First-principles data

- Cu3SnP7 (P21/m): HSE06 highest principal lattice thermal conductivity at 300 K from the Peierls–Boltzmann equation with the HSE06 hybrid functional 3.99 W m⁻¹ K⁻¹
- Sr<sub>4</sub>SbAsO (P4/nmm, #129), temperature: 300: HSE06 highest principal lattice thermal conductivity at 300 K from the Peierls–Boltzmann equation with the HSE06 hybrid functional 1.58 W m⁻¹ K⁻¹, orientation-averaged phonon thermal conductivity at 300 K excluding phonon-isotope scattering (BTE with the HSE06 hybrid functional) 1.35 W m⁻¹ K⁻¹, relative contribution of four-phonon processes to the scattering of heat-carrying modes at 300 K, from the Boltzmann transport equation with HSE06 19.5 %, MFP below which phonons contribute 50% of κ<sub>lat</sub> at 300 K (HSE06, BTE) 16.1 nm, κ<sub>ph</sub>(300 K) along a from HSE06 Boltzmann transport calculations 1.58 W m⁻¹ K⁻¹, κ<sub>lat</sub> along the b axis at 300 K from the phonon Boltzmann equation in HSE06 1.58 W m⁻¹ K⁻¹
- skutterudite Ge<sub>3</sub>Ir<sub>2</sub>Se<sub>3</sub>, (10-14) surface plane: r²SCAN+rVV10 surface energy 1.4 J/m^2
- intermetallic Ag<sub>2</sub>Cd (C2/c, #15): r2SCAN mean atomic volume 18 Å^3/atom
- Ag<sub>2</sub>GeTeS<sub>2</sub> (Imm2, #44), (010) surface plane: r2SCAN surface energy 0.3 J/m^2
- Ca<sub>5</sub>Ga<sub>6</sub>O<sub>14</sub> (calcium gallium oxide) (Cmc2<sub>1</sub>, #36): r2SCAN bulk modulus B<sub>0</sub> 106 GPa
- HfMoC2 (P63/mmc): r2SCAN formation energy per atom -0.6 eV per atom
- Bi<sub>3</sub>SbO<sub>7</sub> (Cmcm, #63), (011) surface plane: r2SCAN surface energy 0.7 J/m^2
- barium zinc oxide (BaZnO<sub>2</sub>) (P3<sub>1</sub>21, #152): Boltzmann equation in r²SCAN wave-like tunneling fraction of the lattice thermal conductivity at 300 K from the Boltzmann transport equation with r2SCAN 9.33 %, κ<sub>ph</sub> anisotropy (most conductive over least conductive direction) at T = 300 K in r2SCAN 1.15, r2SCAN phonon thermal conductivity κ<sub>ph</sub> in the direction of poorest heat conduction at 300 K 2.74 W m⁻¹ K⁻¹, mode-averaged phonon linewidth normalized by frequency at 300 K with the r2SCAN meta-GGA 3.2 %, isotropic average of the lattice thermal conductivity tensor at 300 K (Boltzmann transport, r2SCAN meta-GGA) 2.88 W m⁻¹ K⁻¹
- ilmenite-type lithium metaarsenate (R-3, #148), temperature: 300: Boltzmann equation in the hybrid HSE06+D3 orientationally averaged κ<sub>ph</sub> at T = 300 K from the BTE with HSE06 force constants 25.22 W m⁻¹ K⁻¹, lattice thermal conductivity along the least conductive direction at 300 K (BTE, HSE06) 9.44 W m⁻¹ K⁻¹, ratio of maximum to minimum directional lattice thermal conductivity at 300 K from the Boltzmann transport equation with HSE06 3.51, average phonon linewidth as a percentage of frequency at 300 K from a BTE calculation at the HSE06 level 1.33 %, fractional contribution of the wave-like channel to κ<sub>ph</sub> at T = 300 K (BTE, HSE06 force constants) 1.56 %
- ilmenite-type nickel titanium trioxide: r²SCAN+U (remark: without scattering by spins) r2SCAN+U phonon thermal conductivity in the a direction at 300 K from Boltzmann transport theory 12.01 W m⁻¹ K⁻¹, r2SCAN+U phonon thermal conductivity in the b direction at 300 K from the Boltzmann transport equation 12.01 W m⁻¹ K⁻¹, r²SCAN+U Boltzmann transport lattice thermal conductivity κ<sub>lat</sub> along [001] at 300 K 12.59 W m⁻¹ K⁻¹, phonon thermal conductivity κ<sub>ph</sub> in the direction where it is highest, from the Boltzmann equation with r2SCAN+U at 300 K 12.59 W m⁻¹ K⁻¹, directionally averaged isotopically pure lattice thermal conductivity κ<sub>lat</sub> at 300 K from the Boltzmann transport equation with r²SCAN+U 12.32 W m⁻¹ K⁻¹
- intermetallic CsRb<sub>2</sub>Au<sub>7</sub> (Amm2, #38): r2SCAN photon-energy span of the hyperbolic band 0.00 eV, chroma 11, perceptual lightness L* 66, redness (a*) 0.00, b* -11, plasma energy (minimum over polarisation directions) 2.45 eV
- strontium zincate (SrZnO<sub>2</sub>) (Pnma, #62), (101) surface plane: r²SCAN+rVV10 surface energy 1.1 J/m^2
- 1T-SnSe2 (P-3m1), temperature: 600, carriers: holes, doping: 19: r2SCAN polar optical phonon (POP) fraction of intrinsic hole scattering at 600 K 83 %, hole POP scattering rate at 600 K (undoped crystal) 166.9 per ps, AMSET electrical conductivity at 600 K for a hole concentration of 10¹⁹ cm⁻³ 17 S/cm, DP constant for holes 2.8 eV, ion-clamped dielectric constant passed to AMSET 9.2
- SrCaYBiO6 (P21), (001) surface: r2SCAN ionization potential (IP) 4.5 eV
- wurtzite-derived zinc titanium nitride: DD-r²SCANH with spin-orbit coupling calculated electronic band gap 3.7 eV